First-principles data

| formula | space group | system | theory | remark | result |
|---|---|---|---|---|---|
| near-interfacial O_i defect in an a-Al2O3/a-In3GaZn2O8 stack | - | 2.6 Å into the amorphous In3GaZn2O8 from interface 2, bonded to 1 O + 1 Zn at charge +1, bonded to 1 Ga + 1 In + 1 Zn at charge -2, Fermi level at the VBM of amorphous In3GaZn2O8, against O2 molecules | HISS | one site in one model; not converged with the cell's size; not checked against measurements | ΔEf, charge state +1 -0.76 eV |
| CHNH2(a) → CHNH(a) + H(a) on the Al-terminated (100) face of NiAl | - | - | RPBE//rev-vdW-DF2 | not checked against measurements | reaction energy with each species adsorbed separately -0.83 eV |
| pristine (-111) facet of m-ZrO2 | - | F atom (in F3S; bonded to S, and to Zr of the surface; F-S 1.86 Å, F-surface Zr 2.29 Å) of reacted SF4 (split into F3S (on O and Zr) and F (on Zr)), adsorption density 0.75 nm⁻² | r2SCAN ΔSCF on r2SCAN+rVV10 geometries | not checked against measurements; other products may be lower | F 1s core-electron binding-energy shift relative to molecular SF4 in the gas phase, F bound to S, mean over 4 atoms -3.45 eV; ΔBE_i(F 1s) vs. gas-phase SF4 (F bonded to S), mean over 4 such atoms -1.24 eV; ΔBE_final(F 1s) vs. F bonded to S in gas-phase SF4, averaged over 4 atoms of this kind -2.21 eV |
| monoclinic HfO2 | - | Mg–Sc defect pair (Mg_Hf–Sc_Hf), charge -1, atom: O with 1 O at 1.50 Å, 1 Mg at 2.05 Å and 1 Hf at 2.20 Å, 2.1 Å from the defect | r2SCAN | - | O Bader charge q (ground state) -0.74 e; defect-induced change in the Bader charge on oxygen 0.55 e |
| MoSi2 | I4/mmm | In substitutional on Mo, rich limits from the elemental reference phases or the onset of spontaneous vacancy formation, neglecting secondary compound phases | PBEsol on r2SCAN geometries | not checked against measurements; may not be converged with the cell's size | In impurity formation energy in the Mo-rich limit, referenced to bulk In 5.29 eV; In impurity formation energy in the Si-rich limit, referenced to bulk In 3.48 eV |
| a-InGaZnO4 functionalized with OH at 6.9 groups/nm² | - | Sn atom (in C5H14NOSn; bonded to O, C and N, and to 2 O of the surface) of the adsorbed product of the step O-Sn(iPr)(NMe2)2* + H2O → O-Sn(iPr)(NMe2)(OH)* + HNMe2 (earlier: Sn(iPr)(NMe2)3 binds at O-H and loses NMe2 as HNMe2), adsorption density 0.86 nm⁻² | PBEsol ΔSCF on r2SCAN+rVV10 geometries | not checked against measurements; one small patch, and a learned potential made the glass; the surface is metastable, as it has a lower form; the product may have lower forms | core-level Sn 3d5/2 binding-energy shift (relative to Sn bonded to 3 N and C in gaseous Sn(iPr)(NMe2)3) -0.22 eV |
| Si(111), with one OH on each top Si atom | - | ordered monolayer of the aminosilane C12H29NSi (O-H* + R-SiMe2(NMe2) → O-SiMe2R* + HNMe2, R = octyl), coverage 3.13 molecules nm⁻², 2 per surface cell | r2SCAN+rVV10 on rev-vdW-DF2 geometries | this kind of calculation missed its lab check; such changes were mostly too negative; includes a rearrangement of the surface | WF shift vs. uncoated substrate (flat-band vacuum-level step) -0.30 eV |
| Ni2Si | Pnma | vacancy-mediated migration of Sc, Ni-site species + V_Ni pair, cell setting with b < a < c | optB86b-vdW on r2SCAN geometries | not checked against measurements | solute–vacancy binding energy (positive = attractive) 0.36 eV |
| hydroxylated α-cristobalite SiO2(101) (single silanols, 4.9 OH/nm²) | - | band of the antisymmetric C-H stretch of CH3 bonded to Si (6 modes per cell) at the reacting site before the step O-SiMe3* + MgCp2 → O-Mg(C5H5)* + Si(C5H5)Me3 (earlier: SiMe3(NMe2) binds at O-H and loses NMe2 as HNMe2), 1.6 nm² surface cell | PBEsol | not checked against measurements | out-of-plane IR intensity per cell 7.7 km/mol |
| bilayer of WSiGeN4 (N-Si-N-W-N-Ge-N from the bottom) on WSiGeN4 (N-Ge-N-W-N-Si-N from the bottom) in AbBcBbA CbBaBbC stacking | - | sites labeled bottom to top, uppercase for anions and lowercase for cations | r2SCAN+rVV10 | not checked against measurements | calculated band gap 1.8 eV |
| H2O2/NH3-mediated oxidation of the Ge-Ge bond of GeH(GeH3)2-GeH3 (cluster model for Ge) in water | - | 1 mol dm⁻³ preassociated etchant, 3 further water molecules treated explicitly, oxidation in one elementary step | ωB97M-V/C-PCM//B3LYP-D4 | this method missed its lab check; ωB97M-V's barriers for Ge and SiGe are far above those from measured etch rates | overall free-energy barrier ΔG‡ (25 °C, largest climb from the reactants or any earlier minimum) 145.1 kJ mol⁻¹; log10 of the Eyring rate constant per bond (s⁻¹) at 25 °C and 1 M preassociated etchant -12.6 |
| (001)Si/SiO2 structure | - | Si atom (bonded to 1 S at 2.18 Å and 3 Si at 2.33 to 2.41 Å; bonded to the added S; 0.8 Å into the Si from the interface) at a Si dangling bond (backed by three Si, a model of the Pb1 centre) with added S (charge +1; at the interface) in a stack | r2SCAN ΔSCF on HSE06 geometries | atoms' shifts narrowly missed their lab check; one small model of the interface; the frozen core made Si's shifts 12% too large in test molecules | ΔEB(Si 2p) relative to the same atom in the defect-free system 0.60 eV |
| amorphous oxide with a metal composition of In:Ga:Zn = 3:2:1 | - | In atom (bonded to 6 O at 2.12 to 2.25 Å), defect-free quenched configuration #4 | LAK on r2SCAN geometries | such values missed their lab check, which had only other elements; a learned potential made the glass | ¹¹⁵In NMR quadrupolar coupling parameter C_Q -133 MHz |
| α-quartz GeO2 | P3_121 | P–Y defect pair (P_Ge–Y_Ge), charge +1, spin 1/2, about C1 symmetry, nucleus: O with 1 Ge at 1.81 Å and 1 Y at 2.48 Å, with the most spin | r2SCAN on HSE06 geometries | a lower, rearranged state exists; in a test radical the isotropic part was over 25% off the all-electron value | ¹⁷O hyperfine coupling (Axx + Ayy + Azz)/3 -97.1 MHz; axial component of the ¹⁷O hyperfine tensor, (A∥ − A_iso)/2 -128 MHz |
| amorphous Hf2Si2O5N2 | - | reaction Si-O + HCl → Si-Cl + H-O of one molecule with one Si-O bond, at one 1.7 Å bond picked as typical, with the attacked Si bonded to 3 O and 1 N, and the leaving O to 2 Si and 1 Hf at angles of 121° and 127° to the bond | r2SCAN+rVV10 | a learned potential made the glass; other bonds change too; the molecule splits at another bond first | zero-point energy correction to the reaction energy (relative to the free gas and the empty glass) 0.15 eV |
| gas-phase dissociation VEt3(OH) → VEt3 + OH | - | - | r2SCAN-D4//ωB97X-D3(BJ) | not checked against measurements | bond dissociation energy (BDE) at 0 K 4.45 eV |
| [V(SO4)(H2O)5]+ (solvent: water) | - | octahedral, triplet, ligand bound by 1 sulfuryl O; ligand, in any protonation state: sulfate | ωB97M-V/SMD//B3LYP-D4 with no outer waters | - | HOMO energy level (E_HOMO) -10.345 eV; lowest unoccupied molecular orbital (LUMO) energy (state may be diffuse) -0.846 eV; continuum solvation energy -564.4 kJ mol⁻¹; electric dipole moment μ (centre-of-mass origin) 29.78 D |
| the gas-phase reaction GaMe2(SiCl3) → GaMe2 + SiCl3 | - | - | a collision-limit estimate on CCSD(T)//PBE0-D3(BJ) | not checked against measurements | upper bound on log10(k∞/s⁻¹) at 200 °C -15.1; upper bound on log10(k∞/s⁻¹) at 300 °C -9.2; upper bound on log10(k∞/s⁻¹) at 400 °C -5.0 |
| amorphous ZrF4 | - | reaction Zr(OCH3)2* + 2 F* → Zr vacancy + ZrF2(OCH3)2(g) at a top Zr atom (originally bonded to 6 F), 1.39 nm² cell | HSE06-D3(BJ)//r2SCAN+rVV10 | not checked against measurements; one site of one small amorphous model | energy to desorb the etch product 3.37 eV |
| rutile SnO2 | P4_2/mnm | F–Ga defect pair (F_O–Ga_Sn), charge +1, spin 1/2, about Cs symmetry, nucleus: F with 2 Sn at 2.14 to 2.15 Å and 1 Ga at 2.36 Å, part of the defect, 3.17 Å from the atom with the most spin | r2SCAN on HSE06 geometries | in a test radical the isotropic part was over 25% off the all-electron value | ¹⁹F isotropic hyperfine interaction A_iso -5.34 MHz; ¹⁹F axial hyperfine parameter (A∥ − a_iso)/2 0.51 MHz |
| a-GaZnO (Ga:Zn = 5:1) | - | H atom (neighbours Ga at 1.57 Å (which has 3 O); nearest O at 2.26 and 2.42 Å) at an O vacancy with one H 2.5 Å away (charge 0; as H on metal; the missing O was bonded to 2 Ga and 1 Zn; the metals nearest to the vacant site are Ga at 1.7 Å, Ga at 1.8 Å, Zn at 2.4 Å, Ga at 2.9 Å and Ga at 3.1 Å) | HSE06 on r2SCAN geometries | a learned potential made the glass; this form is never the stable one in HSE06 | s-channel spin population in the atom's projector augmented-wave sphere 0.001 electrons |
| F at the Σ17 (530)[001] symmetric tilt grain boundary in bcc Mo | - | interstitial, 3.46 solute atoms per nm² | r2SCAN + Landauer transport | this method missed its lab check on pure metals' clean boundaries; the solute changed the boundary's structure; may not be converged | added area-specific resistance vs. the undoped boundary 0.104 fΩ m²; ASR (area-specific resistance) 0.964 fΩ m²; 1 − T̄ (T̄ = mean electron transmission probability) 53.6 %; Landauer conductance per unit cross-sectional area 0.5561 ×10¹⁵ S/m² |
| Si32P4O74 supercell representing PSG with Si/P = 8 | - | reaction P-O + H2S → P-SH + H-O of one molecule with one P-O bond, for one representative 1.58 Å P–O bond, attacked P coordinated by 4 O, leaving O by 2 P, P–O–P angle 132° | r2SCAN+rVV10 | not checked against measurements; the glass is a bond-switching model | ΔE(free molecule + empty glass → pre-reaction complex) 0.30 eV |
| the reaction SiH2I2* → SiH2I* + I* on Si-terminated NiSi2(111) precovered with 1.7 PF3 per nm² | - | 1.15 nm² cell | harmonic transition-state theory on RPBE//rev-vdW-DF2 | any barrier to entering the layer is left out; only an estimate, as no saddle converged | log10 of the reactive sticking coefficient at 300 °C, neglecting site blocking by the layer -9.6 |